PBEsol gives AuInGa4Se8 [F-43m] (on the lattice of AuInCr4Se8) a density of states within about 0.4 eV of the Fermi level of 0.064 states/eV per atom.
PET-OMat-S (machine-learned potential) predicts that monoclinic TiNb5 [P2/m, #10] has a bulk modulus of 156 GPa.
PBEsol gives monoclinic NbReGe2Si2 [Cm, #8] (biaxial ε∥ = -1%, (001) plane) a volume of 14 Å³/atom.
PBEsol predicts that trigonal Zn8S5Se3 [P3m1, #156] has an elastic Debye temperature of 318.8 K.
SevenNet-0+D3(BJ) (machine-learned potential) gives ferroelectric LiNbO3 [R3c] a bulk modulus of 104 GPa. In experiments on LiNbO3 (R3c), the bulk modulus is 115.4 GPa (single crystal, 298 K, constant E, Reuss value from measured single-crystal elastic constants).
PBEsol gives trigonal TiNbAlC [P-3m1, #164] (ε_[1-100] = -1.2%, uniaxial) (remark: doubtful: the k-mesh, or the interpolation on it, may be too coarse) a density of states within about 0.2 eV of the Fermi level of 0.296 states/eV per atom.
PBE predicts that RbCaBr2I [Pmma] (-2.4% uniaxial strain along [001]) has an electron effective mass of 0.36 m_e.
r2SCAN+rVV10 predicts that trigonal WTiSSe3 [P3m1, #156] (biaxial ε∥ = +3%, (0001) plane) has a density of states within about 0.2 eV of the Fermi level of 0.182 states/eV per atom.
LDA predicts that tetragonal In4P2AsSb [P-42m, #111] (remark: without LO-TO splitting) has a highest zone-center phonon of 302 cm-1.
PBE predicts that orthorhombic W2GeSi3 [Amm2, #38] (under biaxial strain of -2.25% in the (001) plane, other dimensions fixed) (remark: doubtful) has a density of states within about 0.2 eV of the Fermi level of 0.118 states/eV per atom.
r2SCAN predicts that orthorhombic TaNbO4 [Cmmm, #65] (external pressure of 10 GPa) has a lattice constant a of 6.917 Å, a lattice constant b of 6.927 Å, a lattice constant c of 2.851 Å, a density of 8.214 g/cm³, a mean distance to the nearest neighbour of 1.984 Å and a shortest distance from Nb to its first shell of neighbours of 1.997 Å.
HSEsol gives cubic Mo4AlS8 [F-43m, #216] a largest spin moment on one atom of 0.235 μB.